Computed values

According to DFT-r2SCAN, intermetallic Ca2MgIn8 (space group P4/mmm, tetragonal) has a worst-axis resistivity scaling figure of merit ρ0 × λ of 14.6 ×10⁻¹⁶ Ω m².

At the DFT-r2SCAN level, intermetallic PtAg2Au6 (space group C2/m, monoclinic) shows a worst-axis resistivity scaling figure of merit ρ0 × λ of 11.5 ×10⁻¹⁶ Ω m².

According to DFT-r2SCAN, intermetallic Sr6AgIn5 (space group Cmmm, orthorhombic) has a worst-axis resistivity scaling figure of merit ρ0 × λ of 20.3 ×10⁻¹⁶ Ω m².

At the DFT-r2SCAN level, SrYRh6B4 (space group Pmmm) shows a worst-axis resistivity scaling figure of merit ρ0 × λ of 25.9 ×10⁻¹⁶ Ω m² and a current spin polarization of 10 %.

At the DFT-r2SCAN level, intermetallic MgIn (space group R-3m, rhombohedral) shows a worst-axis resistivity scaling figure of merit ρ0 × λ of 11.4 ×10⁻¹⁶ Ω m².

According to DFT-r2SCAN, intermetallic YPd5Au2 (space group Pbam, orthorhombic) has a worst-axis resistivity scaling figure of merit ρ0 × λ of 31.7 ×10⁻¹⁶ Ω m².

At the DFT-r2SCAN level, intermetallic Ba3Sn5 (space group Cmcm, orthorhombic) shows a worst-axis resistivity scaling figure of merit ρ0 × λ of 49.8 ×10⁻¹⁶ Ω m².

According to DFT-r2SCAN, intermetallic Ba4Zn3Ga (space group Pmm2, orthorhombic) has a worst-axis resistivity scaling figure of merit ρ0 × λ of 108 ×10⁻¹⁶ Ω m².

At the DFT-r2SCAN level, SrFe2P2 (space group I4/mmm) shows a worst-axis resistivity scaling figure of merit ρ0 × λ of 102 ×10⁻¹⁶ Ω m².

According to DFT-r2SCAN, NiPaU2S5 (space group Cmc21) has a worst-axis resistivity scaling figure of merit ρ0 × λ of 445 ×10⁻¹⁶ Ω m² and a current spin polarization of -49 %.

At the DFT-r2SCAN level, intermetallic V4MnFe3 (space group P4/mmm, tetragonal) shows a worst-axis resistivity scaling figure of merit ρ0 × λ of 21.3 ×10⁻¹⁶ Ω m² and a current spin polarization of 71 %.

According to DFT-r2SCAN, intermetallic BaCaSn3 (space group P42/mmc, tetragonal) has a worst-axis resistivity scaling figure of merit ρ0 × λ of 37.7 ×10⁻¹⁶ Ω m².

At the DFT-r2SCAN level, intermetallic Mg6Pt2Au (space group Immm, orthorhombic) shows a worst-axis resistivity scaling figure of merit ρ0 × λ of 14.3 ×10⁻¹⁶ Ω m².

According to DFT-r2SCAN, intermetallic Sc12IrIn3 (space group P4/mmm, tetragonal) has a worst-axis resistivity scaling figure of merit ρ0 × λ of 45.0 ×10⁻¹⁶ Ω m² and a current spin polarization of 11 %.

At the DFT-r2SCAN level, intermetallic Pd8ZnAl2 (space group C2/m, monoclinic) shows a worst-axis resistivity scaling figure of merit ρ0 × λ of 15.0 ×10⁻¹⁶ Ω m².

According to DFT-r2SCAN, intermetallic Sr4Cu2Au5 (space group P2/m, monoclinic) has a worst-axis resistivity scaling figure of merit ρ0 × λ of 29.7 ×10⁻¹⁶ Ω m².